DFT results

Within DFT-r2SCAN, Hf2GeSiO8 (I-4m2) is found to have a magnetic moment of 0.00 μB/atom.
Within DFT-r2SCAN, monoclinic Ti3MoN5 (Cm, monoclinic) is found to have a magnetic moment of 0.00 μB/atom.
LaHgBi2 (P4/mmm) was studied in r2SCAN+rVV10, where its magnetic moment equals 0.00 μB/atom.
monoclinic Sc6NbTe7Br7 (C2, monoclinic) was studied in r2SCAN+D4 (remark: the magnetic order is undecided), where its magnetic moment equals 0.10 μB/atom.
orthorhombic WIrSi (Pnma, orthorhombic) was studied in DFT-r2SCAN, where its magnetic moment equals 0.00 μB/atom.
Within DFT-r2SCAN, trigonal LiAsTeO6 (P-31c, trigonal) is found to have a magnetic moment of 0.00 μB/atom.
tetragonal LiCu5Nb2S8 (I-4m2, tetragonal) was studied in DFT-r2SCAN, where its magnetic moment equals 0.00 μB/atom.
tetragonal Ta4ReAu2 (I4/mmm, tetragonal) was studied in DFT-r2SCAN, where its magnetic moment equals 0.00 μB/atom.
orthorhombic ZrTaS4 (Pmc2_1, orthorhombic) was studied in rev-vdW-DF2, where its magnetic moment equals 0.00 μB/atom.
Within DFT-r2SCAN, tetragonal Co14Ni (P4_2/mnm, tetragonal) is found to have a magnetic moment of 1.78 μB/atom.
La9In3C2 (P-3m1) was studied in r2SCAN+rVV10 (remark: the magnetic order is undecided), where its magnetic moment equals 0.09 μB/atom.
Within DFT-r2SCAN, monoclinic Ti2TaO2N (C2/m, monoclinic) is found to have a magnetic moment of 0.00 μB/atom.